{"formula": "ordered MgS0.5Se0.5", "sg": "P-4m2, tetragonal", "case": "neutral S self-interstitial (S_i), 32-atom cell, chemical potentials of the pure elements", "xc": "GGA-PBE", "ΔEf [eV]": 1.21}